First-principles data

compound & space group & case & functional & remark & result \\
\hline
AgCu$_3$In & P$\bar{1}$ & neutral missing In atom, cell size N$_{atoms}$ = 30 & rev-vdW-DF2 & - & D(E) averaged from about 0.4 eV below to about 0.4 eV above E$_F$ 0.324 states/eV per atom \\
Ni$_4$SnU & F$\bar{4}$3m & - & OFR2 & - & D(E) averaged from about 0.4 eV below to about 0.4 eV above E$_F$ 1.230 states/eV per atom; spin polarization near the Fermi level 45.14 %; largest local magnetic moment (spin contribution) 1.317 μ_B \\
TaPd2 & Immm & Ag substituting for Ta, 1 in 9 & HISS & - & D(E) averaged from about 0.4 eV below to about 0.4 eV above E$_F$ 0.409 states/eV per atom \\
Ir$_4$Zr$_3$ & R$\bar{3}$ & Mn at the Ir position (14-fold site), 1 in every 16 substituted & OFR2 & - & D(E) averaged from about 0.4 eV below to about 0.4 eV above E$_F$ 0.631 states/eV per atom; spin polarization near the Fermi level -1.62 %; total magnetization of the cell 4.828 μ_B; largest local magnetic moment (spin contribution) 3.942 μ_B \\
Ni$_2$PtZn$_3$Zr$_3$ & P31m & neutral missing Zr atom, cell size N$_{atoms}$ = 27 & DFT-HSE06 & - & D(E) averaged from about 0.4 eV below to about 0.4 eV above E$_F$ 0.537 states/eV per atom \\
TiVMo6 & P4/mmm & Sn substituting for V, 1 in 4 & DFT-r2SCAN & - & D(E) averaged from about 0.4 eV below to about 0.4 eV above E$_F$ 0.696 states/eV per atom \\
CrIr3 & Pm-3m & Ni substituting for Ir, 4.17% Ni & DFT-PBEsol & - & D(E) averaged from about 0.4 eV below to about 0.4 eV above E$_F$ 0.786 states/eV per atom; spin polarization near the Fermi level 36.92 %; total magnetization of the cell 9.842 μ_B; largest local magnetic moment (spin contribution) 1.655 μ_B \\
CaInMg & I4/mmm & Zn at the Mg position, 1 in every 10 substituted & DFT-HSE06 & - & D(E) averaged from about 0.4 eV below to about 0.4 eV above E$_F$ 0.502 states/eV per atom \\
CHf$_2$N$_3$Nb$_2$ & P4/mmm & - & DFT-PBEsol & - & D(E) averaged from about 0.4 eV below to about 0.4 eV above E$_F$ 0.402 states/eV per atom \\
PtNi7Ge5Si3 & Pm & - & DFT-PBEsol & - & D(E) averaged from about 0.4 eV below to about 0.4 eV above E$_F$ 0.298 states/eV per atom \\
OTi$_{12}$Zr$_6$ & R$\bar{3}$m & - & r2SCAN+SOC & - & D(E) averaged from about 0.4 eV below to about 0.4 eV above E$_F$ 1.068 states/eV per atom \\
Ca2Pd3Ag & R-3m & neutral Ag vacancy, 24-atom cell & vdW-DF3-opt2 & - & D(E) averaged from about 0.4 eV below to about 0.4 eV above E$_F$ 0.442 states/eV per atom \\
AgTa$_8$ & C2/m & - & DFT-PBEsol & - & D(E) averaged from about 0.4 eV below to about 0.4 eV above E$_F$ 0.887 states/eV per atom \\
HfZn$_8$ & I4/mmm & neutral H interstitial defect, cell size N$_{atoms}$ = 27 & r2SCAN+SOC & - & D(E) averaged from about 0.4 eV below to about 0.4 eV above E$_F$ 0.317 states/eV per atom \\
Mg3ZrIr4 & P4/mmm & neutral Mg-on-Ir antisite, 32-atom cell & HSE12s & - & D(E) averaged from about 0.4 eV below to about 0.4 eV above E$_F$ 0.243 states/eV per atom \\
Cu$_2$ScSi & Cmcm & Sn at the Si position, 1 in every 8 substituted & DFT-r2SCAN & - & D(E) averaged from about 0.4 eV below to about 0.4 eV above E$_F$ 0.410 states/eV per atom \\
TaNbN2 & P-62m & - & DFT-HSE06 & - & D(E) averaged from about 0.4 eV below to about 0.4 eV above E$_F$ 0.031 states/eV per atom \\
Nb$_4$Ti$_4$Zn & I4/mmm & neutral Nb antisite on the Ti site, cell size N$_{atoms}$ = 27 & r2SCAN+D3(BJ) & - & D(E) averaged from about 0.4 eV below to about 0.4 eV above E$_F$ 1.133 states/eV per atom \\
NZn$_3$Zr$_3$ & Fd$\bar{3}$m & vanadium at the Zr position, 1 in every 12 substituted & DFT-HSE06 & - & D(E) averaged from about 0.4 eV below to about 0.4 eV above E$_F$ 0.482 states/eV per atom \\
Ta3W4 & I4/mmm & neutral Ta vacancy (8-fold site), 35-atom cell & r2SCAN+SOC & - & D(E) averaged from about 0.4 eV below to about 0.4 eV above E$_F$ 0.688 states/eV per atom \\
As$_2$Cu$_9$S$_{12}$Sb & I$\bar{4}$2m & P at the As position, 1 in every 4 substituted & DFT-PBEsol & doubtful: it relaxed to a cell whose proportions differ from the given one's by over 8% & D(E) averaged from about 0.4 eV below to about 0.4 eV above E$_F$ 0.258 states/eV per atom \\
Ir2AuTe4 & Fd-3m & - & optB86b-vdW & - & D(E) averaged from about 0.4 eV below to about 0.4 eV above E$_F$ 0.384 states/eV per atom \\
Au$_4$In$_3$MgSr$_2$ & C222 & Li at the Au position (site 1 of 3), 1 in every 12 substituted & mBEEF & - & D(E) averaged from about 0.4 eV below to about 0.4 eV above E$_F$ 0.481 states/eV per atom \\
CoPd6Zn & P4/mmm & - & DFT-r2SCAN & - & D(E) averaged from about 0.4 eV below to about 0.4 eV above E$_F$ 0.865 states/eV per atom; spin polarization near the Fermi level -23.34 %; largest local magnetic moment (spin contribution) 2.296 μ_B \\